At the PET-OMat-S (machine-learned potential) level, ScZrRuCo (space group No. 99) (+2.4% biaxial strain in the (100) plane) shows a lowest optical phonon at the zone centre (negative if imaginary) of 112.8 cm⁻¹.

At the DFT-r2SCAN level, Mg3SnO (space group No. 221) shows a lowest optical phonon at the zone centre (negative if imaginary) of 159.5 cm⁻¹.

According to MACE-MPA-0 (machine-learned potential), RhCu8 (space group I4/mmm) has a lowest optical phonon at the zone centre (negative if imaginary) of 122.1 cm⁻¹.

At the DFT-PBEsol level, RuGaGe (space group No. 216) shows a lowest optical phonon at the zone centre (negative if imaginary) of 182.2 cm⁻¹.

At the PET-OMat-S (machine-learned potential) level, WRu3Al2 (space group No. 123) (+2% biaxial strain in the (100) plane) shows a lowest optical phonon at the zone centre (negative if imaginary) of 97.08 cm⁻¹.

According to HSE06+D3(BJ), Sn2SiS3Se3 (space group No. 156) has a lowest optical phonon at the zone centre (negative if imaginary) of 24.79 cm⁻¹.

According to DFT-PBEsol, ZrTaTi2Ge2 (space group P4mm) has a lowest optical phonon at the zone centre (negative if imaginary) of 103.0 cm⁻¹.

At the rVV10 level, TeSe2 (space group C2/m) (+2% uniaxial strain along [001]) shows a lowest optical phonon at the zone centre (negative if imaginary) of -72.06 cm⁻¹.